| Crystal | Space group | System | Theory | Remark | Result |
|---|---|---|---|---|---|
| CuAu-I ordered InGaAs2 | P-4m2 | vacancy of In next to interstitial H, In and Ga in alternate (001) planes (the real alloy is mostly random), charge -2, Cs symmetry, local vibrational mode: the 2nd highest of 3, a bend or wag of H across its bond to As | DFT (r2SCAN) | - | H→D isotope shift of the defect's harmonic vibrational frequency -163.5 1/cm; harmonic frequency ratio r = ω(H)/ω(D) for deuterium substitution of the defect's hydrogen 1.393 |
| hexagonal GaN | - | interstitial O, charge -2, C3v symmetry, local vibrational mode: the 3rd highest of 3 found about its light atoms, degenerate, in a phonon gap | DFT (r2SCAN) | its lab check passed, but had no case like this | isotopic shift in harmonic frequency when the defect's ¹⁶O is replaced by ¹⁸O -6.0 1/cm |
| 4H-CSi | - | C self-interstitial paired with a S substitutional on C, 4H polytype, charge +1, C1 symmetry, local vibrational mode: the highest of 2 found about its light atoms, mainly a stretch of C-C | DFT (r2SCAN) | - | ¹²C→¹³C isotope shift of the harmonic frequency for the defect's C atom -33.8 1/cm; harmonic isotopic shift Δν relative to ¹²C on ¹³C labeling of a single site 1.42 Å from the C of the defect -17.5 1/cm |